When ScY2LaS4 [P2/m] is calculated with r²SCAN, the bulk elastic modulus is 94 GPa. When calcium borohydride diammoniate (Ca(NH3)2(BH4)2) [Pbcn] is calculated with r2SCAN+rVV10, the bulk elastic modulus is 21 GPa. When ScHf2N3 [P-3m1] is calculated with r²SCAN, the bulk elastic modulus is 256 GPa. When Sr4Ca [R-3m] is calculated with r²SCAN, the bulk elastic modulus is 13 GPa.